Computed values

When the reaction iPr-amd* → CH3CH(CH3)NCCH3* + CH3CH(CH3)N* on Al-terminated NiAl(100) (iPr-amd: N,N'-diisopropylacetamidinate) is calculated with rev-vdW-DF2, the C-N bond length in the transition state (breaking bond) is 1.92 Å, the transition-state imaginary-mode wavenumber with immobile slab atoms, sign dropped is 289 cm^-1, the q_Bader(ads) at the TS is -2.40 e and the zero-point energy contribution to the forward activation barrier is -0.10 eV.